First-principles data

InS, sheet by r2SCAN+D3(BJ) => ionization energy 6.70 eV